compound; symmetry; functional; result
NbV₃O₁₀; P2₁; HSE06; theoretical band-gap energy 3.07 eV
LiGaAlO2N; Cmc21; a calculation of effective masses (r2SCAN on HSE06's structure, without spin-orbit coupling); "conduction-band density of states effective mass 0.37 m0; hole density-of-states effective mass 2.42 m0; mean hole effective mass m_h* 0.90 m0; minimum energy separation to the next conduction band for states near the CBM 2.60 eV; electron effective mass in the lightest direction 0.35 m0; m*_e along the heaviest axis 0.42 m0"